Simulation summary

GGA-PBEsol run on AuPd4 (R-3m, No. 166) finished: volume = 15 Å³/atom
TASK run on Cu2MnCl4 (I-4, No. 82) finished: hole mass (harmonic mean over directions) = 2.513 m_e, largest spin moment on one atom = 4.489 μB